DFT results

P63/mmc Ti2GaC(0001) grown on P-43m Cu3NbSe4(110) was studied in r²SCAN+rVV10, where its shortest interatomic distance across the interface equals 2.46 Å and its interface dipole potential equals -0.47 eV.
Within r²SCAN+rVV10 with HSE06 band edges, Pnnm PtGe2(101) on I4/mmm Ca4P2O(001) (remark: this method failed a lab check: a barrier's change between two metals on one substrate) is found to have an n-SBH of 0.87 eV and a p-SBH of 1.16 eV.
Within r²SCAN with HSE06 band edges, a TiSi/Ge(111) Schottky contact is found to have an n-SBH of 0.40 eV and a p-SBH of 0.26 eV.
Within r²SCAN+rVV10, CuAu(101) on MgGa2O4(001) (spinel structure) is found to have an interface spacing of 2.94 Å.